Simulation summary

DFT-r2SCAN predicts that the (100) surface of Ca2CrN3 [P-1] (9.4 Å film) has a surface energy γ of 1.17 J/m2.
DFT-r2SCAN predicts that the (11-20) face of NaYTl2Cl6 [R-3, No. 148] (15.0-Å-thick slab) has a surface energy γ of 0.29 J/m2.
DFT-r2SCAN gives the (100) face of TiNbSb [P4/nmm, No. 129] (8.8-Å-thick slab) a surface energy γ of 1.80 J/m2.
DFT-r2SCAN gives the (110) face of Sc8C2O [C2/m, No. 12] (16.8-Å-thick slab) a surface energy γ of 1.46 J/m2.